[HSE06] monoclinic hafnium(IV) oxide (space group P21/c, No. 14), complex formed by a vacancy on the O sublattice and Sr on the Hf site (V_O–Sr_Hf), charge -1, spin 1/2, on the O site with 3 Hf at a mean 2.08 Å, about C1 symmetry, nucleus: O with 3 Hf at 2.05 to 2.16 Å, 3.72 Å from the atom with the most spin: ¹⁷O principal hyperfine coupling constant (smallest in magnitude) = -8.07 MHz, intermediate-magnitude principal value of the ¹⁷O hyperfine tensor = -8.46 MHz, oxygen-17 hyperfine interaction tensor eigenvalue farthest from zero = -13.0 MHz, core correction A_1c to the ¹⁷O Fermi-contact hyperfine coupling = 0.79 MHz
[HSE06] monoclinic zirconium(IV) oxide, Pd on the Zr site (Pd_Zr), charge -3, spin 1/2, about C1 symmetry, nucleus: O with 2 Zr at 1.95 to 2.06 Å and 1 Pd at 2.09 Å, 2.09 Å from the atom with the most spin: ¹⁷O principal hyperfine coupling constant (smallest in magnitude) = -39.8 MHz, intermediate-magnitude principal value of the ¹⁷O hyperfine tensor = -40.1 MHz, oxygen-17 hyperfine interaction tensor eigenvalue farthest from zero = -58.0 MHz, core correction A_1c to the ¹⁷O Fermi-contact hyperfine coupling = 3.99 MHz